| Crystal | Case | Theory | Remark | Result |
|---|---|---|---|---|
| hydroxylated low-cristobalite SiO2(101) with 4.9 non-geminal silanols per nm² | etch step (*CH2)2(*O)SiF + H2O(g) → (*CH2)(*O)SiF(OH) + *CH3 (H2O breaking the Si-C back bond; CH2 in place of two of the site's O neighbours), 1.63 nm^2 surface supercell | transition-state theory on rev-vdW-DF2//r2SCAN+rVV10 | r2SCAN+rVV10 missed its lab check on barriers | log10 of the rate of crossing the barrier in s⁻¹ (from the gas at 1 Torr, per free site, 25 °C) -25.5; log10 of the rate of crossing the barrier in s⁻¹ (from the gas at 1 Torr, per free site, 250 °C) -13.9; log10 of the rate of crossing the barrier in s⁻¹ (from the gas at 1 Torr, per free site, 600 °C) -7.5; log10 of the rate constant of crossing the barrier in s⁻¹ (from the adsorbed state, 25 °C) -23.2; log10 of the rate constant of crossing the barrier in s⁻¹ (from the adsorbed state, 250 °C) -8.1; log10 of the rate constant of crossing the barrier in s⁻¹ (from the adsorbed state, 600 °C) 0.0 |
| H-terminated Si(110) | reaction Si3H8(g) + H* → SiH3* + Si2H6(g) (exchange with a surface group; the molecule's Si atom gives one of its own H atoms to the leaving group, and takes the surface's) at a surface Si atom, periodic surface cell, 1.25 nm² | transition-state theory on r2SCAN+rVV10 | not checked against measurements | log10 of the rate of crossing the barrier in s⁻¹ (from the gas at 1 Torr, per free site, 400 °C) -10.3; log10 of the rate of crossing the barrier in s⁻¹ (from the gas at 1 Torr, per free site, 600 °C) -7.6; log10 of the rate of crossing the barrier in s⁻¹ (from the gas at 1 Torr, per free site, 800 °C) -5.9; log10 of the rate of crossing the barrier in s⁻¹ (from the gas at 1 Torr, per free site, 1000 °C) -4.6; log10 of the rate constant of crossing the barrier in s⁻¹ (from the adsorbed state, 400 °C) -1.0; log10 of the rate constant of crossing the barrier in s⁻¹ (from the adsorbed state, 600 °C) 2.0 |